Simulation summary

Within r2SCAN meta-GGA, antipolar Pbca HfO2 co-doped with 3.12% Al and 3.12% Sc on the cation sublattice and charge-compensated by 1.56% vacancies on the O sublattice (zero external stress, random alloy modelled by one Hf30AlScO63 SQS) (remark: not checked against measurements) is found to have a shortest pseudocubic lattice parameter of 5.003 Å, a pseudocubic lattice parameter b_pc, with a_pc ≤ b_pc ≤ c_pc of 5.045 Å and a largest pseudocubic lattice parameter of 5.217 Å.

the gas-phase bond fission of CrI2 yielding CrI + I was studied in r2SCAN-D4//ωB97X-D3(BJ) (remark: not checked against measurements), where its 0 K bond dissociation energy equals 2.54 eV.

Within r2SCAN meta-GGA, orthorhombic antipolar HfO2 (space group No. 61, Pbca) containing silicon on 6.25% of its cation sites (lattice-matched to the polar phase's (001) plane under -3% biaxial strain, own minimum-energy orientation, cation disorder from a single Hf30Si2O64 SQS) (remark: not checked against measurements) is found to have a ΔE vs. polar Pca21 film of -18.9 meV per formula unit.

Within transition-state theory on r2SCAN+rVV10, the Cu monomer on a monolayer of Mo strained pseudomorphically to Ta(110) (remark: not checked against measurements; the added element's arrangement is assumed) is found to have a site-to-site jump frequency per path along the easiest direction at 25 °C of 2e+07 s⁻¹, a site-to-site jump frequency per path along the easiest direction at 100 °C of 1.9e+08 s⁻¹, a site-to-site jump frequency per path along the easiest direction at 250 °C of 2.5e+09 s⁻¹ and a site-to-site jump frequency per path along the easiest direction at 400 °C of 1.1e+10 s⁻¹.

Within CCSD(T)//ωB97X-D3(BJ), the gas-phase bond fission of HfCl(OH)3 yielding Hf(OH)3 + Cl (remark: not checked against measurements) is found to have a 0 K bond dissociation energy of 5.34 eV.

Within HSE06 ΔSCF on r2SCAN geometries, an O atom (neighbours Ga at 1.90 Å (which has 4 O), In at 2.06 Å (4 O), In at 2.14 Å (6 O); 2.94 Å from the defect) at an O vacancy holding one H (charge +1; as H on metal; the missing O was bonded to 1 In, 1 Ga and 1 Zn; nearest metals Ga at 1.8 Å, In at 2.3 Å, Zn at 2.6 Å, Ga at 3.3 Å and Zn at 3.5 Å) in amorphous multicomponent oxide with In, Ga and Zn cations in a mole ratio of 2:1:1 (remark: not checked against measurements; a learned potential made the glass; without the cell's charged background, about 0.2 eV higher per unit of positive charge) is found to have an O 1s core-level shift (CLS) from the mean O binding energy in the pristine film of 0.12 eV.

The reaction SiH4(g) → SiH3* + H* (dissociative adsorption; SiH3 goes to the P atom and H to the In atom) at two bonded surface atoms (bare In and bare P) on bare InP(110) (1.47 nm² supercell) was studied in r2SCAN+rVV10 (remark: charges from the smooth valence density), where its Bader atomic charge on the reacting P centre at the saddle point equals -0.97 e, its Bader atomic charge on the reacting In centre at the saddle point equals 0.93 e, its Bader atomic charge on the reacting Si centre at the saddle point equals 2.44 e and its Bader atomic charge on the reacting H centre at the saddle point equals -0.57 e.

Within DD-r2SCAN, Li on Zn's site next to Sn on Ga's site in InGaZnO4 in P2/m (with its cations ordered, in its lowest form at each charge) (remark: the pair may not be bound; the supercell may bias an open shell's anisotropy; not checked against measurements) is found to have a change in formation energy per unit tensile biaxial strain in the (001) plane for charge state +2 with the Fermi level at the valence band maximum of 69 meV/% and a linear coefficient of E_f(ε) for uniaxial stress in the [100] direction, ε > 0 in tension, charge state +2, ε_F at the VBM of 1 meV/%.

Within HSE06 hybrid DFT, regular Si–Si pair bond in the near-interface region of Si4O5N2 on Si(001) (1.0 Å into the Si from interface 1, at a site bonded to 1 O + 3 Si, Fermi level at the VBM of Si) (remark: one site in one model; not checked against measurements) is found to have a formation energy of the +2 charge state from the as-built neutral site of 1.33 eV and a formation energy of the 0 charge state from the as-built neutral site of 0.00 eV.

Within r2SCAN+rVV10, dual cation-doped m-Hf0.5Zr0.5O2 (P21/c) with Gd on 12.5% and Ti on 6.25% of cation sites and charge-compensating vacancies on 3.12% of O sites (zero external stress, random alloy modelled by one Hf13Zr13Gd4Ti2O62 SQS) (remark: not checked against measurements) is found to have a shortest pseudocubic lattice parameter of 5.156 Å, a pseudocubic lattice parameter b_pc, with a_pc ≤ b_pc ≤ c_pc of 5.237 Å and a largest pseudocubic lattice parameter of 5.268 Å.

An O atom (neighbours Ga at 1.84 Å (which has 3 O), Zn at 2.15 Å (4 O), In at 2.40 Å (6 O), In at 2.44 Å (6 O); 2.35 Å from the defect) at an O vacancy (charge +1; the missing O was bonded to 1 In and 3 Ga; nearest metals Ga at 1.6 Å, Ga at 1.8 Å, Ga at 2.3 Å, In at 2.4 Å and Ga at 3.2 Å) in amorphous multicomponent oxide with In, Ga and Zn cations in a mole ratio of 1:3:2 was studied in HSE06 on r2SCAN geometries (remark: a learned potential made the glass; this form is never the stable one in HSE06), where its local s spin magnetization inside the PAW sphere equals 0.006 electrons and its p component of the local spin magnetization in the PAW sphere equals 0.078 electrons.

Mn_Si substitution at the Σ11 (113)[1-10] STGB in CaF2-type CoSi2 (2.13 solutes per nm² of boundary) was studied in r2SCAN + Landauer transport (remark: this method missed its lab check on pure metals' clean boundaries; what a magnetic solute adds depends strongly on the functional; may not be converged), where its solute-induced increase in specific grain boundary resistance equals -0.52 fΩ m², its Sharvin-corrected specific resistance equals 1.47 fΩ m², its mean probability of electron backscattering at the interface equals 54.1 % and its Landauer conductance divided by cross-sectional area equals 0.3686 ×10¹⁵ S/m².

the reactant complex of the gas-phase reaction MoO2Br2 + B(OH)(OSiH3)2 → MoO2(OB(OSiH3)2)Br + HBr (singlet; second reactant: a molecular model of boron's hydroxyl; surface modeled: silica) was studied in ωB97X-D3(BJ), where its entropy with respect to the infinitely separated reactants (298 K, 1 bar) equals -171.4 J/(mol K) and its net charge of the first reactant fragment from Hirshfeld population analysis equals -0.05 e.

O2 adsorbed on the Rh (111) facet was studied in r2SCAN+rVV10//rev-vdW-DF2 (remark: the same calculation in rev-vdW-DF2 missed its lab check; some starts fell apart, so it may be short-lived; the slab's lower magnetic state isn't used), where its chemisorption or physisorption energy (negative if bound) equals -1.71 eV and its formation energy ΔE_f with respect to gaseous H2O and H2 equals 3.26 eV.

Within scalar-relativistic r2SCAN, the isolated neutral Cu–Hf diatomic system (lowest electronic state found, interaction energy divided by the bare nuclear Coulomb repulsion) (remark: not checked against measurements; lacks spin-orbit coupling, which matters here) is found to have a screening function of the repulsive pair potential at 1.6 Å of 0.000355, a screening function of the repulsive pair potential at 1.8 Å of 9.07e-05, a screening function of the repulsive pair potential at 2 Å of -5.2e-05 and a screening function of the repulsive pair potential at 2.2 Å of -0.000129.

Within DD-PBE0, an interstitially incorporated O2 molecule in amorphous indium-zinc oxide (In:Zn molar ratio of 1:2) (adjacent to a void, where the 0 charge state is a spin-triplet O2 molecule with one O coordinated to In at 2.62 Å and the other to no cation, E_F at the conduction band edge, with respect to gaseous O2) (remark: a learned potential made the glass; not checked against measurements, and a related check on crystals missed; without dispersion; one site in one model) is found to have an E_form, charge state 0 of 0.83 eV, an E_form, charge state -1 of -0.14 eV and an E_form, charge state -2 of -0.81 eV.

SrIrIn4 in Pmma (r²SCAN geometry, b < c < a setting) was studied in r2SCAN meta-GGA, where its G/A (ballistic) across (111) equals 0.282 ×10¹⁵ S/m².

Within r2SCAN+rVV10//rev-vdW-DF2, breakdown of CHCCHCHC already adsorbed on cobalt (0001) into CCHCHC* and CH* (remark: not checked against measurements; its magnetic state may differ from rev-vdW-DF2's) is found to have a reaction energy with each species adsorbed separately of 0.91 eV.

the reaction Sc(CH3NC(CH3)NCH2)(Me-amd)2* → Sc(Me-amd)2* + CH3NC(CH3)NCH2* on Sc/Si-terminated ScSi(010) (axes c < a < b) (Me-amd: N,N'-dimethylacetamidinate) was studied in rev-vdW-DF2 (remark: this method puts whole depositions too far uphill; the program warned about an electronic state), where its reaction energy with each species adsorbed separately equals -0.38 eV.

Within rev-vdW-DF2, the elementary step MoO(OH)Cl2* + H* → MoOCl2* + H2O* on Mo(321) (remark: this method missed its lab check; only an estimate, as no saddle converged; further bonds break past the saddle) is found to have an activation energy E_a (reference: reactants adsorbed separately) of 1.87 eV.

Within HSE06 at r2SCAN's lattice, the H–vacancy complex (H_i–V_Hf) in ferroelectric orthorhombic hafnium dioxide (q = -3, point group C1) is found to have a H–O bond length at the defect of 0.964 Å and a d(H···O) from the defect H to the closest acceptor it faces of 2.321 Å.

Within r2SCAN + Boltzmann transport with a constant relaxation time, V3Co in Pm-3n (r2SCAN structure) (remark: this method missed its lab check on Hall coefficients for a constant mean free path) is found to have a low-field ordinary Hall constant at 295 K (positive if hole-like) of 0.672 ×10⁻¹⁰ m³/C.

Within transition-state theory on r2SCAN+rVV10, the reaction C7H5O2* + H* → C6H6 + CO2* at a full inhibitor layer of benzoic acid (bound by PhCOOH + NH2* → C7H5O2* + NH3; 4.3 per nm²) on amorphous Si3N4 with 4.3×10¹⁴ cm⁻² NH2 and 4.3×10¹⁴ cm⁻² NH (1.16 nm² supercell) (remark: this method missed its lab check on layers' densities and losses; its edge-sharing tetrahedra may be unusually reactive; one patch of a glass that a learned potential made; the loss may only thin the layer; the slab has a lower form; with estimated vibrations) is found to have a log10 of the net rate per site in s⁻¹ at 150 °C, ignoring competing reactions of -31.5, a log10 of the net rate per site in s⁻¹ at 250 °C, ignoring competing reactions of -22.9, a log10 of the net rate per site in s⁻¹ at 350 °C, ignoring competing reactions of -17.0 and a log10 of the net rate per site in s⁻¹ at 450 °C, ignoring competing reactions of -12.7.

the ScCl3···HN(CH3)2 reactant complex on the gas-phase protonolysis pathway to Sc(N(CH3)2)Cl2 + HCl (S = 0) was studied in ωB97X-D3(BJ), where its Sc–Cl separation for the bond that undergoes scission in the reaction equals 2.30 Å, its Sc-Cl Mayer bond order (bond broken by the reaction) equals 1.01, its H–N separation for the bond that undergoes scission in the reaction equals 1.02 Å, its H-N Mayer bond order (bond broken by the reaction) equals 0.94, its distance between the Sc and N atoms that become bonded in the reaction equals 2.23 Å and its Sc-N MBO (bond formed on reaction) equals 0.45.